DFT results

wurtzite gallium mononitride in P63mc, Sc_Ga-N_i pair, charge +2, spin 1/2, about Cs symmetry, nucleus: Ga with 4 N at 1.92 to 1.97 Å, 4.68 Å from the atom with the most spin, mean of 2 alike
functional: PBEsol on HSE06 geometries
remark: the sign means little, as η is near 1
⁶⁹Ga nuclear quadrupole coupling eQV_zz/h: -9.63 MHz